Gd2Si2O7 (P-1) by DFT-r2SCAN => Gd-projected mean phonon frequency 131 cm⁻¹, Si-projected mean phonon frequency 587 cm⁻¹, O-projected mean phonon frequency 486 cm⁻¹
NbO(AsO4) (P4/n) by DFT-r2SCAN => shortest As–O distance 1.68 Å, shortest Nb–O distance 1.77 Å
Sr2TmNbO6 (strontium thulium niobium oxide) (Imm2), Sr 3d core level, reference: strontium, in space group 225 by DFT-r2SCAN => E_B measured from E_VBM 132.44 eV, core-level ΔE_b -1.76 eV, initial-state shift -3.45 eV, BE shift due to core-hole screening 1.69 eV
Ruddlesden-Popper K3Mn2F7 by r2SCAN+U => energy above hull (E_hull) 0.0 meV/atom, theoretical density 3.17 g cm⁻³
AgAuP3 (silver gold phosphide) (C2/m) by DFT-r2SCAN => cell volume per atom 19.5 Å3/atom
Mg(AsF6)2 (P-1), holes by r2SCAN + SOC (remark: The holes are so heavy that they may hop rather than move in bands, which the calculation assumes) => thermoelectric power (TEP) at 300 K with doping of 1e+18 per cubic centimetre 855 μV K⁻¹, thermoelectric power (TEP) at 300 K with doping of 1e+19 per cubic centimetre 656 μV K⁻¹, thermoelectric power (TEP) at 300 K with doping of 1e+20 per cubic centimetre 458 μV K⁻¹, thermoelectric power (TEP) at 300 K with doping of 1e+21 per cubic centimetre 263 μV K⁻¹
SrCa2N2 (strontium calcium nitride) (P-3m1), holes by HSE06 + SOC => thermoelectric power (TEP) at 900 K with doping of 1e+18 per cubic centimetre 823 μV K⁻¹, thermoelectric power (TEP) at 900 K with doping of 1e+19 per cubic centimetre 625 μV K⁻¹, thermoelectric power (TEP) at 900 K with doping of 1e+20 per cubic centimetre 427 μV K⁻¹, thermoelectric power (TEP) at 900 K with doping of 1e+21 per cubic centimetre 236 μV K⁻¹
Cu2MnSnTe3S (Cm), absolute temperature 300 K by r2SCAN+rVV10 => frequency ω at which the normalized cumulative κ_L reaches 50% 30 cm⁻¹, frequency ω at which the normalized cumulative κ_L reaches 90% 63 cm⁻¹